Within r2SCAN's bands with HSE06's correction to the gap (without spin-orbit coupling), wurtzite ZnO (temperature: 300, carriers: electrons, doping: 19) is found to have a calculated band gap of the band structure used of 2.51 eV.